harmonic transition-state theory on RPBE//rev-vdW-DF2 predicts that Al(CH3)2Cl* → Al(CH3)Cl* + CH3* on Ta-precovered, Al-terminated Al3Ta(110) (17.9 Ta/nm²) (1.4 nm² cell) (remark: a bond is so stretched that an adsorbate may be little more than its pieces; an adsorbed state may be short-lived; it may split as it lands; no saddle, as the path falls straight to the products; may be too fast, as any rise to the separated fragments isn't counted; further bonds break past the saddle) has a log₁₀ of the forward rate constant k_f (s⁻¹) at 200 °C of 12.3, a log₁₀ of the forward rate constant k_f (s⁻¹) at 300 °C of 12.4 and a log₁₀ of the forward rate constant k_f (s⁻¹) at 400 °C of 12.4.